Crystal; Symmetry; Method; Remark; Result
triclinic C₇H₇N₂NdO₈; P1̄, triclinic; HSE06 hybrid DFT; 4f levels left out; calculated smallest valence-to-conduction band separation at the same k-point 4.46 eV
tetragonal Ni₂RhPt; I4/mmm, tetragonal; r2SCAN meta-GGA; -; "closest Ni–Pt contact distance 2.60 Å; closest Ni–Rh contact distance 2.60 Å"
La2Ag4Al5; Fmmm; r2SCAN meta-GGA; -; ρλ along the worst axis 39.6 ×10⁻¹⁶ Ω m²
hexagonal ordered Ba₀.₅Ca₀.₅Ag₂; P6/mmm, hexagonal; r2SCAN meta-GGA; -; "shear modulus of elasticity 17.4 GPa; Young's modulus of elasticity 46.0 GPa; ν 0.32; density 6.38 g/cc; bulk modulus −V(∂P/∂V) 41.4 GPa; universal anisotropy factor AU 0.24"